First-principles data

A-La2O3, vanadium substituting for lanthanum, charge +1, spin 1/2, about Cs symmetry, nucleus: La with 7 O at 2.32 to 2.73 Å, 3.39 Å from the atom with the most spin by HSE06 (remark: hardly checked against measurements for such a metal; the isotropic part lacks core polarization) -> principal ¹³⁹La hyperfine coupling of smallest magnitude 39.5 MHz, intermediate-magnitude principal value of the ¹³⁹La hyperfine tensor 41.4 MHz, largest-magnitude principal value of the HFC tensor A(¹³⁹La) 46.9 MHz